With HSE06 on r2SCAN geometries, we obtain for an O atom (bonded to 1 In and 2 Ga; 2.79 Å from the defect) at an O vacancy (charge 0; the missing O was bonded to 2 In and 2 Ga; nearest metals Ga at 1.7 Å, In at 1.9 Å, Ga at 2.6 Å, In at 2.7 Å and Ga at 3.6 Å) in amorphous In-Ga-Zn-O (In:Ga:Zn = 2:3:1) (remark: such values missed their lab check; a learned potential made the glass) a ¹⁷O QCC (C_Q) of 4.32 MHz.